Formula; Space group; Case; Method; Remark; Substitution energy [eV]
Ba2Mg4In3Ga; C222; In-site Au (4-fold site), substituted fraction x = 1/9; rev-vdW-DF2; doubtful: it includes the strain energy of another functional's geometry; -0.67
tetragonal Pt3Al; P4/mbm; Pt-site Ga (site 2 of 3), substituted fraction x = 1/24; MACE-MPA-0 (machine-learned potential); -; -0.44
SiO2; C2/c; Si-site Nb (site 1 of 2), substituted fraction x = 1/18; MS0; doubtful: it includes the strain energy of another functional's geometry; 2.27
NbVS5; P2_1/m; vanadium-site W, substituted fraction x = 1/4; r2SCAN+D3(BJ); doubtful: the cells may be in different spin or electronic states, so their differences needn't come from the stated change; 0.42
thortveitite-type Sc2Ge2O7; C2/m; Sn substituting for Sc, 1 in 6; DFT (PBEsol); -; 6.22
InGa2N3; Pmn2_1; In-site Cd, substituted fraction x = 1/4; BEEF-vdW; -; 1.98
InPS2Se2; P1; In-site Sn, substituted fraction x = 1/6; r2SCAN meta-GGA; doubtful; 1.45
Ca2Pd3AuGa4; C222; Zn substituting for Ga (site 2 of 3), 1 in 12; r2SCAN meta-GGA; -; 0.32
YIrSi3; I4mm; Si-site As (5-fold site), substituted fraction x = 1/15; HSE06 hybrid DFT; -; 0.13
BaIrO5; P-1; Ir-site Ru, substituted fraction x = 1/4; vdW-DF2; doubtful: it includes the strain energy of another functional's geometry; -1.27
Sr8Bi4OF2; I4/mmm; Bi-site Ge (14-fold site), substituted fraction x = 1/8; r2SCAN+D3(BJ); -; 2.10
Nb6IrSn; Pm-3; Sn-site Zn, substituted fraction x = 1/4; DFT (PBEsol); -; 0.29